DFT results

rhombohedral In₆AlP₅Sb₂ [R3m], neutral missing antimony atom (v_Sb) (next to 1 Al and 3 In), 42-atom cell, from the pure elements; DFT-LDA (remark: doubtful: it includes the strain energy of another functional's geometry); formation enthalpy: 1.8 eV
cubic LaCu₄In [F4̄3m], potassium-for-lanthanum substitution (K_La), 1 in 4; HSE06 hybrid DFT (remark: doubtful: it includes the strain energy of another functional's geometry); substitution energy E_sub: 2.8 eV
orthorhombic Mn₃Fe₄Co [Pmm2]; r2SCAN meta-GGA (remark: doubtful: the cell isn't fully relaxed); E_form: 0.1 eV/atom
tetragonal Zr₅Al₃ (101) surface [I4/mcm], 7.2 Å film; HSE06 hybrid DFT; workfunction: 3.8 eV [measured: Zr5Al3 (phase not stated): work function = 3 eV (1550 K, approximate)]